First-principles data

Q: What does DFT-r2SCAN give for MgNiIrIn (F-43m)?
A: The plasma frequency is 4.25 eV, the rms Fermi velocity is 5.27 ×10⁵ m/s and the resistivity times mean free path is 17.6 ×10⁻¹⁶ Ω m².

Task: estimate the DFT-r2SCAN result for La3Rh3Zn (Cmcm).
Answer: mean Bader basin volume (La) 22.5 Å³, mean Bader basin volume (Rh) 24.4 Å³ and mean Bader basin volume (Zn) 16.9 Å³